When Ru(Me-amd)2(CO)2 adsorbed on Ru(0001) (Me-amd: N,N'-dimethylacetamidinate) is calculated with rev-vdW-DF2, the shortest bond from adsorbate Ru to surface Ru is 2.71 Å, the minimum bond length from adsorbed-species nitrogen to surface ruthenium is 2.14 Å, the minimum bond length from adsorbed-species carbon to surface ruthenium is 2.06 Å, the minimum bond length from adsorbed-species oxygen to surface ruthenium is 2.15 Å, the max. Ru-N bond length (adsorbate) is 2.28 Å and the max. C-N bond length (adsorbate) is 1.48 Å.